Computed values

## HNEt2 adsorbed on bare Ir(111), coverage 0.98 per nm², intact
vdW-DF2 results
shortest bond from adsorbate N to surface Ir: 2.33 angstrom